Simulation summary

Q: What does DFT-r2SCAN give for Ti₂TeS₂ (space group P2₁/m)?
A: The G-modulus is 30.7 GPa, the Young's modulus E is 75.9 GPa, the Poisson ratio is 0.24, the ρ_calc is 4.40 g/cc, the bulk modulus (K) is 46.1 GPa and the AU is 0.90.